Relaxed structures from a DFT study of these cases:
- a Ga dangling bond (backed by three N) with Zn in place of the Ga near the interface of Al2O3 on Al0.25Ga0.75N(0001)
- a Ga dangling bond (backed by three N) near the interface of Al2O3 on Al0.25Ga0.75N(0001)

They can include metastable forms and reference structures, such as a clean host or a free molecule. Learned potentials proposed many of the starting structures, and made any amorphous part.

A periodic cell (Al71Ga55H3N75O79Zn), relaxed in HSE06:
284
Lattice="11.4785 0 0 -0.4415 11.47 0 -0.3357 -0.4538 23.5157" pbc="T T T"
N 3.488 0.89 0.014
N 5.575 3.183 0.046
N 2.528 4 0.117
N 10.951 4.796 0.115
N 7.842 5.498 0.074
N 0.798 10.096 0.064
N 0.354 1.685 0.207
N 8.723 2.401 0.161
N 4.708 6.295 0.207
N 6.918 8.598 0.189
N 6.533 0.168 0.324
N 1.733 7.086 0.283
N 10.039 7.848 0.328
N 3.945 9.336 0.253
N 9.111 10.925 0.329
Al 5.17 1.461 0.731
Ga 2.18 2.182 0.726
Ga 7.348 3.722 0.694
Ga 10.475 3.01 0.758
Ga 4.316 4.469 0.769
Ga 1.221 5.258 0.804
Ga 9.572 6.003 0.81
Ga 6.537 6.768 0.782
Al 3.485 7.58 0.849
Ga 2.563 10.629 0.76
Ga 10.952 11.343 0.811
Al 8.281 0.722 0.888
Ga 0.353 8.358 0.855
Ga 8.665 9.097 0.902
Al 5.662 9.841 0.865
N 5.167 1.397 2.676
N 2.15 2.173 2.702
N 10.511 2.974 2.711
N 7.394 3.729 2.693
N 4.312 4.494 2.728
N 6.519 6.803 2.738
N 3.395 7.566 2.736
N 2.547 10.673 2.722
N 8.238 0.686 2.766
N 1.236 5.306 2.758
N 9.609 6.017 2.765
N 0.389 8.312 2.796
N 8.721 9.095 2.819
N 5.657 9.896 2.752
N 10.943 11.374 2.755
Al 6.5 0.187 3.345
Al 3.439 0.935 3.339
Ga 5.634 3.198 3.322
Ga 2.546 3.98 3.345
Ga 3.864 9.371 3.35
Ga 0.361 1.701 3.357
Ga 8.731 2.478 3.36
Ga 10.947 4.751 3.382
Ga 7.829 5.507 3.359
Ga 4.749 6.288 3.353
Al 1.679 7.049 3.375
Ga 10.065 7.81 3.385
Ga 6.95 8.583 3.409
Ga 0.805 10.12 3.4
Ga 9.158 10.894 3.401
N 6.523 0.184 5.249
N 3.403 0.901 5.256
N 0.311 1.725 5.315
N 8.781 2.477 5.321
N 5.643 3.218 5.28
N 2.543 3.98 5.297
N 10.926 4.71 5.341
N 7.81 5.548 5.313
N 4.794 6.319 5.31
N 1.664 7.04 5.274
N 10.034 7.842 5.336
N 3.839 9.392 5.301
N 0.824 10.131 5.346
N 6.988 8.567 5.36
N 9.17 10.845 5.356
Ga 8.285 0.684 5.946
Ga 5.174 1.433 5.903
Ga 2.095 2.197 5.945
Al 10.504 2.962 5.948
Ga 7.413 3.738 5.919
Ga 4.318 4.511 5.89
Ga 1.222 5.258 5.949
Ga 9.604 6.03 5.923
Al 6.53 6.81 5.91
Ga 3.428 7.586 5.915
Ga 0.347 8.331 5.939
Al 8.735 9.089 5.937
Ga 5.631 9.873 5.918
Al 2.551 10.636 5.926
Ga 11.389 -0.077 5.967
N 4.271 4.501 7.83
N 6.535 6.813 7.798
N 8.758 9.102 7.834
N 2.571 10.611 7.827
N -0.051 -0.047 7.925
N 8.286 0.711 7.918
N 5.157 1.452 7.854
N 2.059 2.234 7.922
N 10.503 2.911 7.858
N 7.437 3.708 7.871
N 1.254 5.232 7.924
N 9.621 6.015 7.864
N 3.435 7.626 7.868
N 0.351 8.319 7.888
N 5.586 9.88 7.866
Ga 5.626 3.242 8.439
Ga 4.76 6.303 8.414
Ga 6.964 8.623 8.441
Ga 6.482 0.194 8.52
Ga 3.393 0.927 8.512
Al 0.332 1.696 8.545
Al 8.755 2.472 8.472
Al 2.574 3.976 8.478
Ga 10.913 4.724 8.507
Ga 7.843 5.531 8.468
Ga 1.683 7.057 8.507
Ga 10.062 7.793 8.51
Al 3.858 9.38 8.473
Ga 0.816 10.097 8.539
Ga 9.211 10.88 8.521
N 4.772 6.282 10.334
N 8.795 2.539 10.356
N 5.601 3.278 10.374
N 2.655 3.987 10.389
N 7.813 5.552 10.415
N 6.944 8.704 10.375
N 3.855 9.409 10.37
N 6.398 0.199 10.492
N 3.354 0.899 10.479
N 0.305 1.689 10.495
N 10.892 4.71 10.476
N 1.7 7.032 10.481
N 10.071 7.751 10.457
N 0.868 10.041 10.502
N 9.264 10.851 10.477
Zn 8.276 0.684 10.791
Ga 7.402 3.73 10.908
Ga 1.242 5.208 10.892
Ga 5.11 1.523 11.028
Al 10.466 2.946 11.041
Al 4.385 4.566 10.986
Ga 6.507 6.874 10.954
Ga 3.498 7.597 10.973
Ga 8.757 9.1 11.005
Al 5.594 9.905 10.99
Ga 2.082 2.238 11.062
Ga 0.346 8.257 11.142
Al 2.562 10.604 11.108
Ga -0.039 -0.184 11.181
Ga 9.545 6.006 11.171
O 7.33 3.355 12.737
O 1.163 4.995 12.723
O 6.612 7.332 12.724
O 5.349 9.882 12.732
O 4.733 2.032 12.845
O 4.734 4.758 12.756
O 3.883 7.472 12.776
O 9.079 8.943 12.827
O 10.411 2.993 12.869
O 2.603 10.787 12.91
O 1.881 2.435 12.985
O 9.01 6.092 13.015
O -0.228 10.72 12.988
O 0.245 7.874 13.05
Al 5.692 3.381 13.624
Al 8.169 7.63 13.556
Al 8.756 2.886 13.735
Al 0.521 3.563 13.661
Al 5.337 8.273 13.693
Al 3.995 6.035 13.801
Al 0.841 6.372 13.788
Al 4.175 10.702 13.82
Al 10.591 9.19 13.936
Al 3.326 2.16 13.983
Al 1.147 11.154 14.191
O 8.658 1.206 14.376
O -0.361 5.363 14.605
O 2.414 6.166 14.657
O 5.53 0.391 14.787
Al 9.339 5.7 14.81
O 6.978 8.548 14.751
O 4.17 3.514 14.857
O 5.115 6.766 14.914
O 4.254 9.287 14.866
O 3.085 0.702 15.006
O 0.428 0.802 15.029
O 9.593 7.595 14.995
O 6.729 2.895 15.067
O 9.038 3.94 15.068
O 0.759 9.651 15.127
O 9.494 10.194 15.094
Al 10.148 0.457 15.154
Al 7.049 1.062 15.37
O 0.848 3.354 15.393
O 7.527 5.84 15.542
Al 8.031 9.533 15.818
Al 6.518 7.234 16.008
Al 7.503 4.128 16.191
Al 4.507 0.751 16.341
Al -0.113 4.734 16.328
O 7.299 11.025 16.346
Al 2.357 6.342 16.426
Al 0.521 1.922 16.521
O 10.226 1.357 16.648
Al 4.351 3.85 16.598
Al 4.03 9.018 16.554
O 2.513 8.094 16.733
O 9.75 5.687 16.821
Al 0.99 9.111 16.775
O 0.747 6.125 16.887
Al 9.646 7.467 16.913
O 6.159 1.318 16.989
O 7.992 8.181 16.978
O 3.826 2.258 17.158
O 5.933 4.401 17.235
O 5.312 7.938 17.222
O 3.274 5.109 17.296
O 10.808 8.771 17.303
O 3.949 10.655 17.285
O -0.212 3.402 17.544
O 8.484 3.705 17.678
Al 7.171 0.273 17.884
Al 9.604 2.38 17.927
O 1.455 1.297 17.952
O 1.563 9.802 18.363
O 8.494 1.081 18.614
Al 9.085 5.24 18.563
Al 3.316 2.25 18.849
O 9.726 7.108 18.863
Al 5.063 7.583 18.946
Al 10.274 9.203 18.977
Al 1.507 -0.079 19.079
Al 5.897 4.549 19.056
O 5.9 10.706 19.057
O 2.113 3.577 19.216
Al 2.922 5.219 19.245
O 8.676 10.01 19.222
Al 4.075 10.57 19.197
O -0.645 10.917 19.181
Al 0.276 3.346 19.322
O 4.649 5.917 19.305
O 3.737 8.731 19.257
O 1.685 6.562 19.364
O 3.384 0.528 19.454
O 10.545 2.051 19.455
O 4.807 3.194 19.544
O 10.648 4.835 19.496
Al 1.938 8.368 19.528
Al 9.833 0.384 19.563
O 7.53 5.124 19.582
Al -0.184 6.568 19.693
Al 7.096 9.612 19.727
O 6.483 8.021 19.813
O 0.113 8.424 19.957
O 1.575 -0.342 21.011
O 6.711 2.001 21.234
O 0.54 3.513 21.211
O 3.042 5.034 21.173
O 3.975 10.533 21.177
O 9.279 0.528 21.288
O 2.042 8.594 21.345
O 3.404 2.2 21.417
Al 5.228 2.858 21.44
O 5.789 4.683 21.433
Al 3.172 0.373 21.544
O 8.929 3.765 21.48
Al 7.585 5.048 21.522
O 10.804 6.282 21.455
O 7.22 9.682 21.498
O 8.008 6.846 21.611
O 4.812 7.559 21.601
O 10.013 9.197 21.625
Al 0.467 9.524 21.627
Al 2.233 3.55 21.747
Al 10.589 4.459 21.709
Al 8.326 2.039 21.783
Al 6.615 7.996 21.758
Al 4.461 5.813 21.855
Al 3.664 8.928 21.901
Al 9.622 7.458 22.017
Al 8.736 10.395 22.025
H 0.012 1.21 22.704
H 6.229 -0.305 22.816
H 1.367 6.657 22.78
